Calculated properties

Calculations on Si dangling bond back-bonded to two Si and one O near the SiO2/Si(001) interface (1.3 Å on the Si side of interface 1, E_F − E_VBM(Si) = 0, against free H2 molecules) with HISS (remark: one site in one model; not checked against measurements) yield a ΔE_f (q = +1) from the H-terminated site of 1.04 eV, a ΔE_f (q = 0) from the H-terminated site of 1.44 eV and a ΔE_f (q = -1) from the H-terminated site of 3.01 eV.